Calculated properties

cubic rubidium trifluorozincate, (110) biaxial strain, ε = -1% | r2SCAN meta-GGA | theoretical smallest direct gap 6.288 eV